[HSE06] CaYIrZn in C2, #5: calculated E_gap = 0.00 eV
[rMS-RPBEl] VGe in P213, #198, (001) slab, 7.2 Å thick layer: calculated E_gap = 0.00 eV
[PBEsol] ordered Mg0.5Zn0.5Hf2 in P4/mmm, #123: calculated E_gap = 0.00 eV
[HISS] Sc4WRu5 in P4/mmm, (110) surface, 8.9 Å film: calculated E_gap = 0.00 eV
[LDA] ordered W0.6Mo0.4S2 in Cm, #8, atomically thin sheet, 2 monolayers: calculated E_gap = 1.22 eV
[vdW-DF-cx] K2SrZn2Se4 in C2/m, #12: calculated E_gap = 1.54 eV
[HISS] ScNi2Ge3 in I4/mmm, #139: calculated E_gap = 0.00 eV
[HSE06] PdAg4Zn5 in P4/mmm, #123, (101) slab, 6.0 Å thick layer: calculated E_gap = 0.00 eV
[HSE06] TiRuRhAl in F-43m, #216: calculated E_gap = 0.47 eV
[r2SCAN] MgLaCuGa2 in I-4m2, #119, (100) slab, 8.5 Å thick layer: calculated E_gap = 0.00 eV
[HSE06] Hf3Se in I-4, #82: calculated E_gap = 0.00 eV
[HSE06] Ga3Al2N3P2 in R3m, #160, (11-20) slab, 6.8 Å thick layer: calculated E_gap = 1.84 eV